Ni3Sn-type Ni3In, temperature: 800; PET-OMat; CTE anisotropy Δα (max − min over a, b and c) between 300 K and 800 K, from MD using a universal MLIP 2.0 ppm/K